r²SCAN+rVV10 predicts that the etch step (*Si)GeCl3 + *Si-Cl → *Si-*Si + GeCl4(g), where the two that stay were already bonded before the step (GeCl4 leaving, with a neighbour's Cl; once the site has reacted with 2 Cl2) on Si0.5Ge0.5(100)-(2×1) with its dimer atoms each bearing one Cl (one Ge at the site coordinated before the step to Cl at 2.17, 2.17 and 2.17 Å and Si at 2.52 Å, 1.22 nm² simulation cell) (remark: includes the strain of a crowded layer; one random arrangement of the alloy) has a zero-point correction to the activation barrier of -0.06 eV and a zero-point vibrational energy correction to the reaction energy, final state the separated products of -0.05 eV.

r²SCAN+rVV10 predicts that the reaction Si2H6(g) → Si2H5* + H* (dissociative adsorption; Si2H5 goes to the Sn atom and H to the Ge atom) at neighbouring atoms of two dimers in one row (bare Ge and bare Sn) on clean germanium (001) surface with a 2×1 reconstruction (2.56 nm² simulation cell) has a ZPE correction to the activation barrier, relative to the adsorbed state of -0.09 eV, a zero-point vibrational energy (ZPVE) correction to the TS energy, relative to the separated reactants of -0.06 eV, a change in zero-point energy on adsorption, before reaction of 0.02 eV and a zero-point correction to ΔE_rxn, from the separated reactants to the product of 0.00 eV.

r²SCAN+rVV10 gives the etch step (*O)3SiF + HF(g) + H2O(g) → (*O)2SiF2 + *OH + H2O(g) (HF breaking the Si-O back bond, with H2O as the proton's relay) on amorphous SiO2 terminated with free OH groups at 1.4 per nm² (Si site, starting coordination 1 F (1.58 Å) + 3 O (1.62, 1.64, 1.66 Å), rupture of the 1.66 Å bond, lateral cell area 1.45 nm²) (remark: a lower adsorbed state, with the proton already passed, may exist; one patch of a glass that a learned potential made; one site of one small amorphous model; the surface is metastable, as it has a lower form) a zero-point energy correction to the barrier relative to the adsorbed reactant of -0.03 eV and a ZPE correction to the coadsorption energy of both molecules before reaction of 0.20 eV.

r²SCAN+rVV10 predicts that the etch step CF4(g) → CF3 (on 1 Ga and 1 N) + F (on 1 Ga) (CF4 breaking its C-F bond) on clean GaN(10-10) (lateral cell size: 0.99 nm²) has a zero-point energy correction to the barrier relative to the adsorbed reactant of -0.04 eV, a zero-point vibrational energy (ZPVE) contribution to the transition state energy relative to isolated reactants of -0.03 eV, a change in zero-point energy upon adsorption, before reaction of 0.01 eV and a zero-point vibrational energy (ZPVE) contribution to the reaction energy from isolated reactants to product of 0.00 eV.

r²SCAN+rVV10 gives the ligand transfer F* + SiCl2(CH3)2 → Cl* + SiFCl(CH3)2, which hands Cl to a top Zr atom (originally bonded to 5 F and 3 O) on surface-fluorinated monoclinic ZrO2(-111) (F coverage: 18.0 atoms/nm²) (in-plane supercell area: 1.33 nm2) (remark: the starting site has a lower form; the surface is metastable, as it has a lower form) a ZPE correction to the activation energy from the adsorbed state of 0.01 eV, a ZPE correction to E_TS (referenced to separated reactants) of 0.03 eV and a ZPVE correction to the adsorption energy before reaction of 0.02 eV.

r²SCAN+rVV10 gives the etch step (*Si)2Si(OH)2 + H2O(g) → (*Si)Si(OH)3 + *SiH (H2O breaking the Si-Si back bond; once the site has reacted with 1 H2O) on Si(100)-(2×1), with one H on each dimer atom (1.18 nm² cell) a ZPE correction to the activation energy from the adsorbed state of -0.03 eV, a ZPE correction to E_TS (referenced to separated reactants) of 0.08 eV, a ZPVE correction to the adsorption energy before reaction of 0.11 eV and a change in zero-point energy from the separated reactants to the product of 0.03 eV.

r²SCAN+rVV10 predicts that the reaction PH3(g) → PH2* + H* (dissociative adsorption; PH2 goes to the Si atom and H to the C atom) at an atom of a step's edge and the lower terrace's nearest (bare C and bare Si) on otherwise H-covered 4H-SiC(0001) with bilayer steps (2.62 nm² cell) has a ZPE correction to the activation barrier, relative to the adsorbed state of -0.04 eV, a zero-point vibrational energy (ZPVE) correction to the TS energy, relative to the separated reactants of 0.09 eV, a change in zero-point energy on adsorption, before reaction of 0.13 eV and a zero-point correction to ΔE_rxn, from the separated reactants to the product of 0.17 eV.

r²SCAN+rVV10 gives the etch step (*N)2(*NH)Si(NH2) + HF(g) + NH3(g) → (*N)2SiF(NH2)···*NH2 + NH3(g) (HF adding across the Si-N back bond (to *NH), with NH3 as the proton's relay) on β-Si3N4 (0001) slab with 6.0 surface NH2 and 6.0 surface NH per square nanometer (in-plane supercell area: 1.50 nm2) a ZPE correction to the activation energy from the adsorbed state of -0.04 eV, a ZPE correction to E_TS (referenced to separated reactants) of 0.13 eV, a ZPE correction to the coadsorption energy of the two reactant molecules before reaction of 0.17 eV and a difference in zero-point vibrational energy between the separated products and the separated reactants of 0.15 eV.

r²SCAN+rVV10 predicts that the etch step CH3Cl(g) → CH3 (on 3 Ru) + Cl (on 3 Ru) (CH3Cl breaking its C-Cl bond) on uncovered Ru(0001) surface (in-plane supercell area: 1.01 nm2) has a ZPE correction to the activation energy from the adsorbed state of -0.13 eV, a ZPE correction to E_TS (referenced to separated reactants) of -0.10 eV, a ZPVE correction to the adsorption energy before reaction of 0.03 eV and a change in zero-point energy from the separated reactants to the product of -0.10 eV.

r²SCAN+rVV10 predicts that the reaction H2(g) + Cl* → H* + HCl(g) (exchange with a surface group; the two bonds swap partners) at a surface Si atom on strained Si0.75Ge0.25(001)-(2×1):Cl, lattice-matched in plane to Si (strain −1.0%) (2.36 nm² simulation cell) (remark: one random arrangement of the alloy) has a ZPE correction to the activation barrier, relative to the adsorbed state of 0.05 eV, a zero-point vibrational energy (ZPVE) correction to the TS energy, relative to the separated reactants of 0.08 eV, a change in zero-point energy on adsorption, before reaction of 0.03 eV and a zero-point vibrational contribution to the energy of reaction, from isolated reactants to isolated products of 0.08 eV.

r²SCAN+rVV10 gives the reaction H* + H* → H2(g) (recombinative desorption) at the two atoms of one dimer (Ga-H and As-H) on otherwise clean GaAs(001)-c(4×4)α (middle dimer of the dimer group, 1.28 nm² slab cell) (remark: the surface rearranged as it relaxed) a zero-point correction to the activation barrier of -0.08 eV and a change in zero-point energy on reaction to the separated products of -0.12 eV.

r²SCAN+rVV10 gives the etch step (*Ge)2(*GeH)GeH + HF(g) + H2O(g) → (*Ge)2(*GeH)GeF + H2(g) + H2O(g) (HF replacing H, with H2O as the proton's relay) on H-terminated Ge(100)-(2×1) (one H per dimer atom) (lateral cell size: 1.28 nm²) a zero-point energy correction to the barrier relative to the adsorbed reactant of -0.10 eV, a zero-point vibrational energy (ZPVE) contribution to the transition state energy relative to isolated reactants of 0.06 eV, a ZPE correction to the coadsorption energy of both molecules before reaction of 0.16 eV and a vibrational zero-point energy of the separated products relative to that of the separated reactants of -0.12 eV.

r²SCAN+rVV10 predicts that the reaction Cl(g) + H* → HCl(g) (abstraction by a radical) at a surface Si atom at a step's edge on H-terminated Si(001)-(2×1) with nonrebonded SB steps (4.73 nm² simulation cell) (remark: an electron probably moves on adsorption; other bonds change too; the surface has already gained unpaired spins) has a ZPE correction to the activation barrier, relative to the adsorbed state of -0.09 eV and a change in zero-point energy on adsorption, before reaction of 0.04 eV.

r²SCAN+rVV10 gives the etch step *OH + *OH → *O + H2O(g) (H2O forming from OH and a neighbouring OH; once the site has reacted with 2 HF) on adsorbate-free anatase TiO2(101) (in-plane supercell area: 1.16 nm2) (remark: the initial surface may have a lower form) a zero-point correction to the activation barrier of -0.07 eV and a zero-point vibrational energy correction to the reaction energy, final state the separated products of -0.07 eV.

r²SCAN+rVV10 predicts that the ligand transfer F* + AlCl(CH3)2 → CH3* + AlFCl(CH3), which hands CH3 to a top Ga atom (originally bonded to 5 F) on fivefold site on the (01-12) surface of GaF3 (in-plane supercell area: 2.01 nm2) has a ZPE correction to the activation energy from the adsorbed state of -0.01 eV, a ZPE correction to E_TS (referenced to separated reactants) of 0.05 eV, a ZPVE correction to the adsorption energy before reaction of 0.06 eV and a difference in zero-point vibrational energy between the separated products and the separated reactants of 0.03 eV.

r²SCAN+rVV10 predicts that the etch step CCl4(g) → CCl3 (on 1 Ru) + Cl (on 1 Ru), where the CCl3 is held only through its Cl, with no bond from its C to the surface (CCl4 breaking its C-Cl bond) on pristine RuAl(110) surface (in-plane supercell area: 1.00 nm2) (remark: r2SCAN+rVV10's magnetism here may be an artefact) has a ZPE correction to the activation energy from the adsorbed state of -0.02 eV, a ZPE correction to E_TS (referenced to separated reactants) of -0.02 eV and a ZPVE correction to the adsorption energy before reaction of 0 eV.

r²SCAN+rVV10 predicts that the etch step *NiCl + *Cl → NiCl2(g) (the Ni is an adatom, and takes Cl from the terrace) on NiAl(110), terrace coverage 4.3 Cl/nm² (in-plane supercell area: 0.92 nm2) has a zero-point energy correction to the activation barrier, measured from the initial state of the path of 0.00 eV.

r²SCAN+rVV10 gives the etch step *CuBr + *Br → CuBr2(g) (the Cu is an adatom, and takes Br from the terrace) on Cu(100) with 1.0×10¹⁴ cm⁻² Br adsorbed on the terrace (in-plane supercell area: 1.01 nm2) a zero-point correction to the activation barrier of 0.00 eV.

r²SCAN+rVV10 predicts that the etch step *Re + *F → ReF(g) (the Re is an adatom, and takes F from the terrace) on Re(0001) with 1.0×10¹⁴ cm⁻² F adsorbed on the terrace (in-plane supercell area: 1.05 nm2) has a zero-point correction to the activation barrier of -0.01 eV.

r²SCAN+rVV10 predicts that the etch step *OH + *OH → *O + H2O(g) (H2O forming from OH and a neighbouring OH; once the site has reacted with 2 HBr) on clean a-HfO2 (in-plane supercell area: 1.19 nm2) (remark: one patch of a glass that a learned potential made; the initial surface may have a lower form) has a zero-point correction to the activation barrier of -0.12 eV and a zero-point vibrational energy correction to the reaction energy, final state the separated products of -0.11 eV.

r²SCAN+rVV10 predicts that the etch step *Al + *OH + HCl(g) + H2O(g) → *Al-Cl + H2O(g) + H2O(g) (HCl turning OH into H2O, with H2O as the proton's relay) on hydroxylated α-Al2O3(0001), with 15.3 bridging OH per nm² (1.37 nm² cell) (remark: the saddle covers only a later part of the step; the saddle may be that of another motion) has a zero-point energy correction to the activation barrier, measured from the initial state of the path of -0.04 eV and a ZPE correction to E_TS (referenced to separated reactants) of 0.16 eV.

r²SCAN+rVV10 gives the reaction RuCp2 → C10H9Ru* + H* (dissociative adsorption) on Pt(111), with a quarter layer of O in fcc hollows (2×2) (1.07 nm² simulation cell) (remark: its electronic state is in doubt; the saddle covers only a later part of the step) a zero-point correction to the activation barrier, from the start of the path of -0.05 eV and a zero-point vibrational energy (ZPVE) correction to the TS energy, relative to the separated reactants of -0.16 eV.